{"compound": "TeOF2", "space_group": "Pnna, No. 52", "method": "r²SCAN+rVV10", "electron mass parallel to the c-axis [m_0]": 1.5, "electron mass parallel to the a-axis [m_0]": 2.2, "electron effective mass along b [m_0]": 2.6}
{"compound": "Na5CrCl8", "space_group": "Cmmm, No. 65", "method": "r²SCAN+U+rVV10", "electron mass parallel to the a-axis [m_0]": 12, "electron effective mass along b [m_0]": 19, "electron mass parallel to the c-axis [m_0]": 23}
{"compound": "VS2", "space_group": "P-6m2, No. 187", "method": "r²SCAN+rVV10", "mn* parallel to the (001) plane [m_0]": 1.2}
{"compound": "FeOBr", "space_group": "Pmmn, No. 59", "method": "r²SCAN+U+rVV10", "electron mass parallel to the a-axis [m_0]": 0.89}
{"compound": "CsK3Au2H6", "space_group": "P-3m1, No. 164", "method": "r2SCAN", "mn* parallel to the (001) plane [m_0]": 0.77, "electron mass parallel to the c-axis [m_0]": 0.93}
{"compound": "Bi3InS6", "space_group": "P21/m", "method": "r²SCAN+rVV10", "electron effective mass along b [m_0]": 0.34, "conduction-band effective mass at 8° from the normal to the (001) plane [m_0]": 0.59, "electron effective mass me* at 8° from a [m_0]": 0.76}
{"compound": "La3AcZr4O14", "space_group": "R-3m, No. 166", "method": "r2SCAN", "mn* parallel to the (001) plane [m_0]": 1.2, "electron mass parallel to the c-axis [m_0]": 1.4}
{"compound": "CaCr2O4", "space_group": "Pnma", "method": "r²SCAN+U", "electron effective mass along b [m_0]": 5.0, "electron mass parallel to the a-axis [m_0]": 11}
{"compound": "Na3Sn2TaSe6", "space_group": "C2/m, No. 12", "method": "r²SCAN+rVV10", "electron effective mass along b [m_0]": 1.1, "electron effective mass me* at 7° from a [m_0]": 1.4, "conduction-band effective mass at 7° from the normal to the (001) plane [m_0]": 2.3}
{"compound": "K2(O2)Cl2", "space_group": "P-3m1, No. 164", "method": "r²SCAN+rVV10", "mn* parallel to the (001) plane [m_0]": 19}
{"compound": "NiCr2O6", "space_group": "P-1, No. 2", "method": "r²SCAN+U", "electron mass parallel to the c-axis [m_0]": 3.6}
{"compound": "Zr3SeCl7", "space_group": "P3m1, No. 156", "method": "r²SCAN+rVV10", "mn* parallel to the (001) plane [m_0]": 12, "electron mass parallel to the c-axis [m_0]": 5.7}
{"compound": "C14H13AgClN5O4", "space_group": "P21/m, No. 11", "method": "r²SCAN+rVV10", "electron effective mass at 13° from [10−1] [m_0]": 0.70, "electron effective mass at 5° from [101] [m_0]": 5.2}
{"compound": "C10H8AgClN2", "space_group": "C2/c", "method": "r²SCAN+rVV10", "electron mass parallel to the c-axis [m_0]": 5.2, "electron effective mass m* parallel to the reciprocal axis a* [m_0]": 19, "electron effective mass along b [m_0]": 43}
{"compound": "CsBePuS3", "space_group": "P21/m, No. 11", "method": "r²SCAN+rVV10", "electron effective mass along b [m_0]": 7.1}
{"compound": "Rb2PbCe2S6", "space_group": "C2/m, No. 12", "method": "r²SCAN+rVV10", "electron mass parallel to the a-axis [m_0]": 37, "electron effective mass along b [m_0]": 40}
{"compound": "C8H20F6N4O6PRh2", "space_group": "P-1", "method": "r²SCAN+rVV10", "electron effective mass at 3° from [110] [m_0]": 12}
{"compound": "Sr2AgO2F", "space_group": "R-3m, No. 166", "method": "r2SCAN", "mn* parallel to the (001) plane [m_0]": 1.1, "electron mass parallel to the c-axis [m_0]": 0.54}
{"compound": "Sr2GdRuO6", "space_group": "P21/c, No. 14", "method": "r2SCAN", "conduction-band effective mass at 3° from the normal to the (001) plane [m_0]": 0.58, "electron effective mass along b [m_0]": 1.1, "electron effective mass me* at 3° from a [m_0]": 1.2}
{"compound": "Rb6Ge2O7", "space_group": "P21/c, No. 14", "method": "r2SCAN", "conduction-band effective mass at 16° from the normal to the (001) plane [m_0]": 0.40, "electron effective mass me* at 16° from a [m_0]": 0.42, "electron effective mass along b [m_0]": 0.43}
{"compound": "Cs5TaS4Br2", "space_group": "Amm2, No. 38", "method": "r²SCAN+rVV10", "electron mass parallel to the c-axis [m_0]": 0.85, "electron effective mass along b [m_0]": 2.4, "electron mass parallel to the a-axis [m_0]": 4.6}
{"compound": "Tl2TiI4Cl2", "space_group": "C2/m, No. 12", "method": "r²SCAN+rVV10", "electron effective mass along b [m_0]": 0.92, "electron effective mass at 17° from [101] [m_0]": 1.5, "electron effective mass at 20° from [10−1] [m_0]": 4.3}
{"compound": "C2HAgN4O2", "space_group": "P21/c, No. 14", "method": "r²SCAN+rVV10", "electron mass parallel to the a-axis [m_0]": 4.8, "electron effective mass along b [m_0]": 5.8, "electron effective mass perpendicular to the ab plane [m_0]": 32}
{"compound": "C13H17BrCl2N2OPtS", "space_group": "P-1, No. 2", "method": "r²SCAN+rVV10", "effective mass of electrons at an angle of 7° to the crystallographic b axis [m_0]": 4.0, "electron effective mass me* at 22° from a [m_0]": 14}